First-principles data

According to r2SCAN meta-GGA, Cr4VSb5 (space group P6_3/mmc) has a theoretical energy gap of 0.00 eV.
Measurements on CaF2 (Fm-3m) find a band gap of 12.5 eV. According to HSE06 hybrid DFT, fluorite calcium fluoride has a theoretical energy gap of 9.45 eV.